Crystal & Space group & Method & Average distance from the Sc site to its 4 nearest neighbors [Å] \\
\hline
CdScGaSe$_{2}$Te$_{2}$ & C2 & r2SCAN & 2.693 \\
ScGaMgSe2Te2 & C2, monoclinic & r2SCAN & 2.683 \\